Computed values

3C-silicon carbide, Al_Si defect, charge -1, no free-carrier scattering by PBEsol (partly with r2SCAN force constants) + T-matrix and Boltzmann transport (remark: the same calculation in r2SCAN missed its lab check on dopants that give free carriers; the defect's scattering is probably a little low) → concentration of defects at which the phonon thermal conductivity at 300 K falls by 10% 6.4e+19 cm^-3